Within MN15-L, Zr$_3$TiO$_8$ [P$\bar{4}$3m, no. 215] (remark: doubtful) is found to have a CBM effective mass of 2.70 m0. HfNbCoSi$_2$ [C2/m, no. 12] (ε$_{biax}$ = +1.5% in the (010) plane) was studied in r²SCAN, where its unit cell dimension a equals 9.767 Å, its unit-cell edge length b equals 3.761 Å, its unit-cell edge length c equals 9.328 Å, its density equals 8.599 g/cm3, its average distance from each atom to its closest neighbor equals 2.412 Å and its shortest bond length from Si to its first coordination sphere equals 2.208 Å. Within rSCAN, GeHfO$_3$ [R3m, no. 160] is found to have a mean atomic volume of 14.0 Å^3/atom. Within MACE-MPA-0 (machine-learned potential), InB$_6$As$_3$Sb$_4$ [R3m, no. 160] (remark: without LO-TO splitting) is found to have a highest optical phonon frequency at Γ of 524 cm^-1. Within r²SCANh, Hg$_3$ZnS$_2$Se$_2$ [Cmm2, no. 35] ([100] axis strained uniaxially by -2%) is found to have a calculated E$_g$ of 0.56 eV. Within PET-OMAD-S (machine-learned potential), ZrTa3Si2C6 [P3m1] is found to have a mean atomic volume of 13.1 Å^3/atom. BaLaTi2O6 [P4/mmm] (at 15 GPa) was studied in BLYP, where its D(E) averaged from about 0.2 eV below to about 0.2 eV above E$_F$ equals 0.249 states/eV per atom. Within r²SCAN+rVV10, SnPt$_3$S$_3$Se$_5$ [Pm, no. 6] (ε$_{biax}$ = +2% in the (001) plane) is found to have a calculated minimum direct energy gap of 0.656 eV. Within HSE06, VRuCoPd [Pmmm, no. 47] is found to have a mean atomic volume of 12.6 Å^3/atom. Within PBEsol, Pb2ZnS2Se [Cmc21] (-1% biaxial strain in the (001) plane) is found to have a calculated minimum direct energy gap of 1.233 eV. Cd$_2$Hg$_2$Zn$_4$SeS$_7$ [Pm, no. 6] (+1.5% shear deformation between [010] and [001]) was studied in PET-OMAD-S (machine-learned potential), where its energy difference ΔE with respect to the unstrained lattice equals 0.304 meV atom⁻¹ and its shear stress equals 0.270 GPa. Ru$_{12}$AlSi$_3$ [P4/mmm, no. 123] (lattice fixed to that of Ni$_{12}$AlSi$_3$) was studied in r²SCAN, where its calculated E$_g$ equals 0.00 eV. Within HSE06, Mg$_2$TiO$_4$ [Imma, no. 74] is found to have a calculated E$_g$ of 5.19 eV. Hf3Pb [Pm-3n] was studied in SOGGA, where its minimum optical phonon frequency ω$_{min}$ at the Γ point (imaginary modes negative) equals 58.19 cm^-1. InAlTe$_2$ [R$\bar{3}$m, no. 166] was studied in TM, where its E$_{form}$ equals -0.26 eV atom⁻¹. Nb$_5$Ga$_2$C$_3$ [R$\bar{3}$m, no. 166] was studied in PET-OMat-S (machine-learned potential) (remark: without LO-TO splitting), where its highest optical phonon frequency at Γ equals 630 cm^-1.